{"formula": "dissociation of adsorbed H₂ into 2 adsorbed H atoms on Rh(111) at a Cl precoverage of 4.0 nm⁻²", "case": "1.01 nm² cell", "xc": "harmonic transition-state theory on optB88-vdW//rev-vdW-DF2", "remark": "the same calculation in rev-vdW-DF2 missed its lab check on clean surfaces' barriers", "log₁₀(k_−1/s⁻¹), reverse step, per site with θ = 1 for each reacting adsorbate, T = 300 °C": 11.1, "log10 of the reactive sticking probability at 300 °C, assuming no blocking by the layer": -0.2}